Calculated properties

According to PBEsol, RuFeIr4 (Pmmm) has a polycrystalline longitudinal sound velocity of 5.641 km/s, a polycrystalline transverse sound velocity of 3.278 km/s and a Debye temperature from elastic constants of 455.3 K. According to N12, SrPb5Te6 (P-31m) has a bulk modulus K of 38 GPa. At the AM05 level, Al_As in Ag3AsO4 (trisilver arsenate) (P-43n) (sublattice concentration 1/4) shows a near-Fermi-level density of states (DOS, window half-width ≈ 0.4 eV) of 0.397 states/eV per atom. According to rev-vdW-DF2, a 2D sheet of In2TeSe (P-3m1) (1L) (remark: doubtful) has an E_vac − E_CBM of 4.45 eV. At the optPBE-vdW level, neutral V_B (site 1 of 3) in Ti2B3 (Cmcm) (50-atom simulation cell, B-rich chemical potentials) (remark: doubtful: it includes the strain energy of another functional's geometry) shows a formation energy of 3.40 eV. At the HSE06 level, Rb4GaI5(1 1 0) (I4) (15.9 Å thick) shows an E_vac − E_CBM of 1.09 eV. According to r2SCAN-L, Ta_Zr (12-fold site) in Zr5Te4 (I4/m) (4% Ta-doped) has a near-Fermi-level density of states (DOS, window half-width ≈ 0.4 eV) of 0.642 states/eV per atom. At the r²SCAN level, Ni2CuIn2 (P3m1) shows an a-axis length of 4.240 Å, a lattice parameter c of 5.080 Å, a density of 8.621 g cm⁻³, an average nearest-neighbor distance ⟨dNN⟩ of 2.487 Å and a shortest interatomic distance of 2.470 Å. According to r²SCAN, HfTiN(11-20) (P3m1) (9.3 Å thick) has an electron work function of 3.17 eV. According to HSE06, Cd2SSe (I41/amd) has a theoretical lowest direct band-gap energy E_dir of 1.506 eV. At the vdW-DF3-opt1 level, a (001) film of La2Au4Ag3 (about 7 Å thick (on the ordered crystal's own axes), with Pt for the outermost Au) shows an electron work function of 4.18 eV. According to PBEsol+SOC, TmPd2Si2 (I4/mmm) has a near-Fermi-level density of states (DOS, window half-width ≈ 0.2 eV) of 2.166 states/eV per atom, a maximum site-projected spin moment of 1.221 μB and a largest orbital moment magnitude on any atom of 2.305 μB. At the HSE06 level, neutral Cs_i in Cs2SrPb2Se4 (C2/m) (27-atom supercell, elemental reference states) (remark: doubtful: it includes the strain energy of another functional's geometry) shows a formation energy of 0.79 eV. According to PET-OMat-S (machine-learned potential), Ti4Mn16AlGa3 (P-43m) has an arithmetic mean of the Voigt and Reuss shear moduli of 65.02 GPa, an E_VRH of 174.2 GPa, a highest phonon frequency at q = 0 for the cell used in the calculation of 376.4 cm-1, a Poisson's ratio (Hill) of 0.340, a polycrystalline longitudinal sound velocity of 6.055 km/s and a polycrystalline transverse sound velocity of 2.982 km/s. According to vdW-DF, neutral Cu_i in AuAgF6 (P312) (24-atom supercell, elemental reference states) (remark: doubtful: it includes the strain energy of another functional's geometry) has a formation energy of -2.31 eV. According to HSE06+BSE, a 2D sheet of AlPS4 (aluminium thiophosphate) (C2/m) (1L) has a lowest direct exciton binding energy of 1.114 eV and an excitation energy of the lowest-lying bright excitonic state of 2.974 eV. At the r2SCAN+rVV10 level, MnNi2S6 (C2/m) shows an a-axis length of 11.25 Å, a b-axis length of 3.320 Å, a lattice parameter c of 9.468 Å, a density of 3.823 g cm⁻³, an average nearest-neighbor distance ⟨dNN⟩ of 2.260 Å and a conventional unit cell angle β of 116.4 deg. At the r2SCAN+SOC level, Y3Ir7B2 (C2/m) shows a near-Fermi-level density of states (DOS, window half-width ≈ 0.4 eV) of 0.708 states/eV per atom. At the r2SCAN+D3(BJ)-ATM level, La_Ba in Ba2RuN2 (I4/mmm) (sublattice concentration 1/10) shows a substitutional energy of -0.75 eV. At the LDA level, Cd_Ga (site 1 of 2) in GaAl2N2As (P1) (sublattice concentration 1/8) shows a near-Fermi-level density of states (DOS, window half-width ≈ 0.4 eV) of 0.066 states/eV per atom. According to r²SCAN, CaScAu4 (P4/mmm) has a V/N of 19.7 Å³/atom. At the PBEsol level, VH4O2Cl2 (C2/m) (remark: not the ground state) shows a ΔEf of -1.14 eV/atom. According to PBEsol, V2Pt(1 0 1) (I4/mmm) (12.9 Å thick) has a specific surface energy of 2.69 J/m2. According to TM, a neutral H interstitial in ZnTe (P-3m1) (36-atom cell, Zn-rich) (remark: doubtful: it includes the strain energy of another functional's geometry) has a formation energy of 2.11 eV.